Computed values

Crystal & Symmetry & Case & Functional & Remark & Result \\
\hline
amorphous mixed oxide of indium, gallium and zinc in the atomic proportions 1:3:6 & - & O atom (bonded to 2 Ga and 2 Zn; 2.62 Å from the defect) at an O vacancy (charge +2; the missing O was bonded to 1 Ga and 3 Zn; nearest metals Zn at 2.1 Å, Zn at 2.4 Å, Ga at 2.5 Å, Ga at 2.9 Å and Zn at 3.2 Å) & HSE06 on r²SCAN geometries & such values missed their lab check; a learned potential made the glass; the structure isn't a minimum in HSE06; includes a lasting rearrangement of the glass & oxygen-17 quadrupolar coupling C_Q 3.66 MHz \\
bixbyite diindium trioxide & Ia$\bar{3}$, No. 206 & defect pair of H at an interstitial site and F at an interstitial site, charge +1, spin 1/2, about C1 symmetry, nucleus: H with 1 O at 0.98 Å, part of the defect, 7.44 Å from the atom with the most spin & PBEsol on HSE06 geometries & the defect's images may have set the spin's place & isotropic ¹H HFCC a$_{iso}$ -0.03 MHz; ¹H anisotropic hyperfine constant b (A∥ = a + 2b) 0.39 MHz; N↑ − N↓ in the atom's Voronoi cell 0.000 electrons \\
OH/H-terminated Si(100)-(2×1) (one of each per dimer, all OH on the same side of the dimer row) & - & reaction O-H* + BCl3 → O-BCl2* + HCl (first ligand exchange), 1.18 nm² supercell & HSE06-D3(BJ)//r²SCAN+rVV10 with a ωB97M-V cluster correction & r2SCAN+rVV10 missed its lab check on barriers & E(TS) − E(adsorbed reactants) 1.12 eV; energy of the activated complex with the isolated reactants taken as zero -0.03 eV; activation barrier for the reverse reaction, starting from the adsorbed products 0.99 eV; maximum rise in energy from any state to a later one on the full reaction and desorption profile 1.12 eV \\
amorphous InGaZnO$_4$ quenched at 3 K/ps & - & O atom (of a hydroxyl; neighbours Zn at 2.11 Å (which has 5 O), In at 2.24 Å (6 O), Zn at 2.48 Å (5 O); H at 0.988 Å; 0.99 Å from the defect) at interstitial H (charge -1; as a hydroxyl; nearest metals In at 2.5 Å, In at 2.5 Å, In at 2.7 Å, Zn at 2.8 Å and Zn at 2.8 Å) & r²SCAN ΔSCF & a learned potential made the glass; it may ionize in a larger cell; metals trap two of the electrons, and in HSE06 such forms are almost never as stable as charge +1; includes a lasting rearrangement of the glass; without the cell's charged background, about 0.2 eV higher per unit of positive charge & core-electron binding energy shift ΔCEBE of O 1s from the O mean in the defect-free film 0.46 eV \\
HfO$_2$, polar orthorhombic phase (Pca21) & - & (001) thin film, +1% biaxial misfit strain, collective polarization reversal with the roles of the polar and spacer layers interchanged & r²SCAN+rVV10 & not checked against measurements & spontaneous polarization P$_s$ (half the switched charge along c) 50.5 μC/cm² \\
pristine Ru(0001) & - & Cl atom (bonded to 3 Ru of the surface; one of 2 alike) of reacted WCl5 (split into Cl3W (on Ru) and 2 × Cl (on Ru)), adsorbed at an areal density of 0.99/nm² & PBEsol ΔSCF on r²SCAN+rVV10 geometries & its lab check passed, but had no case like this; other products may be lower & chlorine 2p3/2 electron binding energy below the Fermi level after calibration against a single experimental peak 198.92 eV \\
4H-carborundum & - & Br incorporated on the C sublattice, 4H polytype, C(h) site, q = +3, no phonon-carrier scattering, defect concentration 1×10²⁰ cm⁻³, directionally averaged & PBEsol (partly with r²SCAN force constants) + T-matrix and Boltzmann transport & the same calculation in r2SCAN missed its lab check on dopants that give free carriers; the defect's scattering is probably a little low; from a small supercell, whose images affect the defect strongly & κ$_{ph}$ at 300 K for a 20 nm phonon-boundary scattering length 23.4 W/m-K; κ$_{ph}$ at 300 K for a 100 nm phonon-boundary scattering length 46.4 W/m-K; κ$_{ph}$ at 300 K for a 1000 nm phonon-boundary scattering length 75.4 W/m-K \\
gas-phase reaction W(NEtMe)6 → W(NEtMe)5 + NEtMe & - & - & a collision-limit estimate on ωB97M-V//PBE0-D3(BJ) & not checked against measurements & log10 of an upper bound on the high-pressure rate constant in s⁻¹ at 200 °C 2.6; log10 of an upper bound on the high-pressure rate constant in s⁻¹ at 300 °C 6.0; log10 of an upper bound on the high-pressure rate constant in s⁻¹ at 400 °C 8.3 \\
bare Mo(110) & - & N atom (bonded to 2 C and Si, and to Mo of the surface) of intact adsorbed SiH3(NiPr2), coverage 0.89 per nm² & r²SCAN ΔSCF on r²SCAN+rVV10 geometries & not checked against measurements; at best metastable, as a reacted form is lower & N 1s binding energy shift relative to N bonded to 2 C and Si in gas-phase SiH$_3$(NiPr$_2$), with the work function of the adsorbate-free surface added -0.36 eV; initial-state part of the N 1s shift (relative to N bonded to 2 C and Si in gaseous SiH3(NiPr2), after adding the adsorbate-free surface's work function) 2.24 eV; final-state (screening) part of the N 1s shift (relative to N bonded to 2 C and Si in gaseous SiH3(NiPr2), after adding the adsorbate-free surface's work function) -2.60 eV \\
amorphous In-Ga mixed oxide with a molar In-to-Ga ratio of 3:1 & - & O atom (bonded to 4 In; to 3 In without the defect; 2.98 Å from the defect) at interstitial H (charge -1; as H on metal; nearest metals In at 1.8 Å, In at 1.9 Å, Ga at 3.1 Å, In at 3.2 Å and In at 3.4 Å) & r²SCAN & not checked against measurements; a learned potential made the glass; usually not the lowest form at this charge; includes a lasting rearrangement of the glass; without the cell's charged background, about 0.2 eV higher per unit of positive charge; with the core hole its sign may differ & initial-state contribution to the O 1s binding energy shift from the average over O atoms in the defect-free film 0.43 eV; initial-state chemical shift of the O 1s XPS binding energy from the same atom's defect-free value 0.64 eV \\
amorphous mixed oxide of indium, gallium and zinc in the atomic proportions 5:1:6 & - & O atom (bonded to 1 In, 1 Ga and 1 Zn at 1.80 to 2.11 Å), quenched, defect-free, sample ID 4 & r²SCAN with semicore states & such values missed their lab check; a learned potential made the glass & oxygen-17 quadrupolar coupling C_Q 4.18 MHz \\
amorphous In-Ga-Zn oxide (In:Ga:Zn = 3:2:1) & - & Ga atom (bonded to 4 O; 2.87 Å from the defect) at interstitial H (charge -1; as H on metal; nearest metals Zn at 1.8 Å, In at 1.9 Å, Ga at 2.9 Å, Zn at 3.1 Å and In at 3.1 Å) & LAK on r²SCAN geometries & such values missed their lab check; a learned potential made the glass; usually not the lowest form at this charge & nuclear quadrupole coupling constant C_Q of ⁷¹Ga 28.6 MHz \\
the reaction WOCl4(g) + 2 SiCl4(g) + 7 H2(g) → WSi2(s) + 12 HCl(g) + H2O(g) & - & - & ωB97M-V with measured sublimation enthalpies and rev-vdW-DF2's formation energy of the solid & this method missed its lab check & ΔH_298K for the reaction 5.25 eV \\
polar orthorhombic (Pca21) ZrO2 with Sm on 6.25% of the cation sites and compensating vacancies on 1.56% of the O sites & - & stress-free, one quasi-random Zr30Sm2O63 cell, uniform polarization reversal through the tetragonal structure & LDA & the same calculation in r2SCAN+rVV10 missed its lab check; real films switch at far lower fields & intrinsic coercive field from the maximum slope of the switching path, forward 8.2 MV/cm; theoretical intrinsic coercivity from the steepest slope of the polarization-reversal path, backward 7.4 MV/cm \\
the gas-phase reaction NbCl5(PMe3) → NbCl5 + PMe3 & - & - & ωB97M-V//PBE0-D3(BJ) & not checked against measurements & enthalpy of bond dissociation at 298 K 126.4 kJ mol⁻¹; G(products) − G(reactants) at 298 K and 1 bar 79 kJ mol⁻¹; G(products) − G(reactants) at 500 K and 1 bar 46 kJ mol⁻¹; G(products) − G(reactants) at 700 K and 1 bar 14 kJ mol⁻¹ \\
the reaction CH3CCCCH3* → CH3CC* + CH3C* on Al/Ni-terminated NiAl(110) & - & - & optB88-vdW//rev-vdW-DF2 & not checked against measurements & reaction energy at infinite separation of the adsorbed species 0.28 eV \\
α-trisilicon tetranitride & - & C incorporated on the N sublattice, Wyckoff 2a site, 3-fold coordinated by Si, mean neighbour distance 1.73 Å & DD-RSH-CAM & - & nearest-neighbour C–N distance, charge state +1 1.65 angstrom; C off-site displacement, q = +1 0.60 angstrom; nearest-neighbour C–Si distance, charge state 0 1.81 angstrom; C off-site displacement, q = 0 0.01 angstrom; nearest-neighbour C–Si distance, charge state -1 1.74 angstrom; C off-site displacement, q = -1 0.01 angstrom \\
the reaction Ni(tmeda)Cl* → NiCl* + tmeda* on Ni-terminated δ-Ni2Si(100) (axes b < a < c) & - & tmeda: tetramethylethylenediamine & harmonic transition-state theory on r²SCAN+rVV10//rev-vdW-DF2 & the same calculation in rev-vdW-DF2 missed its lab check on barriers; the barrier may be far too high, as the path may not begin at the reactant's lowest pose & decadic logarithm of the forward rate coefficient in s⁻¹ at 200 °C 7.3; decadic logarithm of the forward rate coefficient in s⁻¹ at 300 °C 8.3; decadic logarithm of the forward rate coefficient in s⁻¹ at 400 °C 9.0; 300 °C reverse rate constant per site at unit coverages, log10(k/s⁻¹) 4.4 \\
gas-phase reaction MoOCl4 + C6H5OH → Mo(OC6H5)(OH)Cl4 & - & second reactant: a molecular model of a phenolic hydroxyl; surface modeled: an oxidised carbon mask, or a resist & transition-state theory with Eckart tunneling on ωB97M-V//ωB97X-D3(BJ) & not checked against measurements & high-pressure-limit log₁₀(reaction efficiency per collision) at 100 °C -21.4; high-pressure-limit log₁₀(reaction efficiency per collision) at 200 °C -18.3; high-pressure-limit log₁₀(reaction efficiency per collision) at 300 °C -16.2; high-pressure-limit log₁₀(reaction efficiency per collision) at 400 °C -14.8 \\
the reactant complex of the gas-phase ligand exchange InF3 + SiH2Cl2 → InClF2 + SiH2ClF & - & singlet & ωB97X-D3(BJ) & - & In–F separation for the bond that undergoes scission in the reaction 1.98 angstrom; In-F Mayer bond order (bond broken by the reaction) 0.65; Si–Cl separation for the bond that undergoes scission in the reaction 2.15 angstrom; Si-Cl Mayer bond order (bond broken by the reaction) 0.88; d(In–Cl) for the bond formed by the reaction 2.56 angstrom; MBO(In–Cl) for the bond formed during the reaction 0.39 \\
amorphous mixed oxide of indium, gallium and zinc in the atomic proportions 1:3:2 & - & O atom (neighbours Ga at 1.85 Å (which has 4 O), Ga at 1.99 Å (4 O), Zn at 1.99 Å (4 O), In at 2.37 Å (5 O); 2.45 Å from the defect) at an O vacancy (charge 0; the missing O was bonded to 2 In and 1 Ga; nearest metals In at 1.6 Å, Ga at 1.9 Å, In at 2.0 Å, Ga at 3.2 Å and Ga at 3.2 Å), broadened by 1 eV, energy scale aligned to the experimental peak of ZnO & r²SCAN with a full core hole & such values missed their lab check; a learned potential made the glass & O K-edge XANES onset energy at σ = 0.25 Mb 531.83 eV; normalized first moment of the O K-edge XAS spectrum over 528–548 eV 538.55 eV; O K-edge XAS peak position (1st of 2 peaks) 536.6 eV; energy position of oxygen K-edge XANES peak 2 of 2 545.5 eV \\
amorphous Ga-Zn mixed oxide with a molar Ga-to-Zn ratio of 5:1 & - & O atom (bonded to 3 Ga; 3.08 Å from the defect) at interstitial H (charge -1; as H on metal; nearest metals Ga at 1.6 Å, Ga at 2.4 Å, Ga at 2.9 Å, Ga at 3.0 Å and Zn at 3.1 Å) & LAK on r²SCAN geometries & such values missed their lab check; a learned potential made the glass; usually not the lowest form at this charge & oxygen-17 quadrupolar coupling C_Q 3.24 MHz \\
amorphous mixed oxide of indium, gallium and zinc in the atomic proportions 1:1:2 & - & Zn atom (neighbours O at 1.91, 1.96 and 1.99 Å; H at 1.69 Å; nearest metal Zn at 2.87 Å; 1.69 Å from the defect) at interstitial H (charge -1; as H on metal; nearest metals Zn at 1.7 Å, Zn at 1.7 Å, Zn at 2.7 Å, In at 2.9 Å and Zn at 3.0 Å) & LAK on r²SCAN geometries & such values missed their lab check; a learned potential made the glass; usually not the lowest form at this charge & zinc-67 quadrupolar coupling C_Q -17.1 MHz; electric field gradient asymmetry parameter 0.53 \\
H interstitial in amorphous In-Ga-Zn-O (In:Ga:Zn = 2:1:2) & - & average over samples & HISS & a learned potential made the glass; the activation energy is too high, to judge by measurements & long-range migration enthalpy E$_m$ from the ground-state site, q = +1 1.46 eV \\
amorphous Ga-Zn mixed oxide with a molar Ga-to-Zn ratio of 1:2 & - & O atom (bonded to 4 Zn; 3.99 Å from the defect) at interstitial H (charge +1; as a hydroxyl; nearest metals Zn at 2.5 Å, Zn at 2.5 Å, Zn at 2.5 Å, Zn at 2.9 Å and Ga at 2.9 Å) & r²SCAN & such values missed their lab check; a learned potential made the glass & oxygen-17 quadrupolar coupling C_Q 2.72 MHz; electric field gradient asymmetry parameter 0.34 \\
initially bare Ir(111), after adsorbing 3.9 I per nm² & - & 0.76 nm² cell & rev-vdW-DF2//r²SCAN+rVV10 & r2SCAN+rVV10 missed its lab check on level shifts & surface work function 4.26 eV; ΔΦ relative to the unmodified surface -1.50 eV \\
beta-Ga2O3 & C2/m & N on O's site next to a vacancy of O, charge 0, spin 1/2, on the O site with 3 Ga at a mean 1.91 Å and the O site with 4 Ga at a mean 2.01 Å, about Cs symmetry, nucleus: O with 3 Ga at 1.84 to 1.95 Å, 1.85 Å from the atom with the most spin, mean of 2 alike & HSE06 & this charge is never the stable one & spin-up minus spin-down p occupation in the atom's PAW sphere 0.048 electrons \\
α-quartz silicon(IV) oxide & - & defect pair of F incorporated on the O sublattice and As incorporated on the Si sublattice, charge -1, spin 1/2, about C1 symmetry, nucleus: O with 2 Si at 1.60 to 1.61 Å, 3.45 Å from the atom with the most spin & DD-PBE0 on HSE06 geometries & this charge is never the stable one & ¹⁷O hyperfine coupling (A$_{xx}$ + A$_{yy}$ + A$_{zz}$)/3 -8.46 MHz; uniaxial hyperfine constant b of the oxygen-17 nucleus (A∥ = a + 2b) -0.91 MHz; nuclear quadrupole coupling constant of ¹⁷O -5.44 MHz; N↑ − N↓ in the atom's Voronoi cell 0.018 electrons \\
wurtzite GaN doped with 41.7% Sc on the cation sites & - & (0001) growth plane, +1% biaxial strain, disorder represented by a single quasi-random Ga$_{28}$Sc$_{20}$N$_{48}$ supercell & r²SCAN & not checked against measurements & longitudinal acoustic velocity along c (open circuit) 6.74 km s⁻¹ \\
bare TiN(100) surface & - & MoO2Cl2 adsorbed on a full inhibitor layer of 1,2,4-triazole (bound by triazole → C2H2N3* + ½ H2; 5.6 per nm²), 1.78 nm² supercell & transition-state theory on r²SCAN+rVV10 & not checked against measurements; with estimated vibrations & E$_a$(molecular desorption, 400 °C) in the Arrhenius rate law 0.91 eV; log10 of the prefactor of molecular desorption in s⁻¹ at 400 °C 19.1; decadic logarithm of the molecular desorption rate constant in s⁻¹ at 250 °C 10.3; decadic logarithm of the molecular desorption rate constant in s⁻¹ at 400 °C 12.3 \\
LiAl$_3$ & Pm$\bar{3}$m, No. 221 & Cl incorporated on the Al sublattice & PBEsol & not checked against measurements; may not be converged with the cell's size & ΔE$_f$ relative to the most stable Cl site (Al-rich limit set by E$_f$ = 0 for a native defect) 0.00 eV; ΔE$_f$ relative to the most stable Cl site (Li-rich limit set by E$_f$ = 0 for a native defect) 0.00 eV; formation energy above that of the most favorable Cl site, for chemical potentials at the middle of their allowed range 0.00 eV \\
gas-phase ion-pair formation e⁻ + WO2(OH)(OtBu) → WO2(OH)⁻ + OtBu⁺ (rearranged) + e⁻ & - & - & ωB97M-V//ωB97X-D3(BJ) & not checked against measurements & minimum energy thermochemically required for the reaction at 0 K 8.41 eV \\